Simulation summary

NbTi3C4 [I4/mmm, no. 139] by r²SCAN -> electron-phonon resistivity at 300 K 16.2 uOhm cm
IrRuLa2B2 [P2_1, no. 4] by r²SCAN -> electron-phonon resistivity at 300 K 116.0 uOhm cm
Al7CuSc3Ge [Pmmm, no. 47] by r²SCAN -> electron-phonon resistivity at 300 K 12.1 uOhm cm
Bi2Ir3S2 [R-3m, no. 166] by GGA-PBEsol -> electron-phonon resistivity at 300 K 30.5 uOhm cm